First-principles data

Q: What does r²SCAN give for BeHg4Se5 (I-4) ((001) biaxial strain, ε_∥ = +2%, ε_⊥ = 0) (remark: doubtful: the gap is so narrow that the bands may be crossed or inverted)?
A: The calculated smallest direct gap is 0.040 eV.

Measurements on Al0.5In0.5P (alloy, F-43m) find a smallest direct gap of 2.61 eV (film, 6e+17 carriers per cm³, p-type cladding layer in laser structure, photoreflectance).
Task: estimate the HSE result for InAlP2 (P-4m2).
Answer: calculated smallest direct gap 2.143 eV

Q: What does DFT-LDA give for Mg2BN2Br (C2/c) (under 4 GPa)?
A: The calculated smallest direct gap is 3.862 eV.

Q: What does mBJ give for ScZnAlO4 (R3m) (-3.6% axial strain along [0001] at fixed cross-section)?
A: The calculated smallest direct gap is 5.106 eV.

Q: What does rev-vdW-DF2 give for Sn3Ge2S10 (P-3m1)?
A: The calculated smallest direct gap is 0.703 eV.

Q: What does HISS+SOC give for BeCd2ZnS4 (R3m)?
A: The calculated smallest direct gap is 3.044 eV.

Task: estimate the MGGAC result for Ga2AlP3 (Pmm2).
Answer: calculated smallest direct gap 2.301 eV

Task: estimate the DD-PBE0+SOC result for HSbS2 (C2/m) (+2.4% (010) biaxial strain).
Answer: calculated smallest direct gap 2.249 eV